Simulation summary

* [Ru(NH3)4(OH)(H2O)]2+ cation in aqueous media, S = 1/2 state in an octahedral environment: ωB97M-V/SMD//B3LYP-D4 with no outer waters partial charge on Ru from IAO population analysis 1.23 e, average net charge per ammonia ligand from IAO population analysis 0.28 e, sum of IAO atomic charges over the coordinated water molecule 0.17 e, net IAO charge on coordinated hydroxide -0.51 e, charge of the most positive hydrogen atom in the intrinsic atomic orbital basis 0.438 e, electron spin population at the ruthenium centre 0.90
* aqueous [RuO2(OH)(H2O)2]⁺, trigonal bipyramidal, singlet: ωB97M-V/SMD//B3LYP-D4 with no outer waters (remark: a closed shell was kept, though an open one is lower) partial charge on Ru from IAO population analysis 1.84 e, average IAO charge per water ligand 0.26 e, net IAO charge on coordinated hydroxide -0.34 e, mean intrinsic atomic orbital (IAO) charge per oxo group -0.51 e, charge of the most positive hydrogen atom in the intrinsic atomic orbital basis 0.462 e
* aqueous-phase [Ru(C2H5O7P2)(H2O)4], octahedral, doublet, ligand bound by 2 phosphoryl O, protonated at alcohol O and phosphoryl O; ligand, in any protonation state: 1-hydroxyethane-1,1-diphosphonate: ωB97M-V/SMD//B3LYP-D4 with no outer waters partial charge on Ru from IAO population analysis 1.37 e, intrinsic atomic orbital charge on the 1-hydroxyethane-1,1-diphosphonate ligand -2.03 e, average IAO charge per water ligand 0.17 e, charge of the most positive hydrogen atom in the intrinsic atomic orbital basis 0.449 e, electron spin population at the ruthenium centre 0.90
* [RuO(H2O)5]2+ cation in aqueous media, octahedral, spin multiplicity 3: ωB97M-V/SMD//B3LYP-D4 with no outer waters partial charge on Ru from IAO population analysis 1.47 e, IAO charge on the oxo ligand -0.54 e, average IAO charge per water ligand 0.21 e, charge of the most positive hydrogen atom in the intrinsic atomic orbital basis 0.452 e, electron spin population at the ruthenium centre 1.12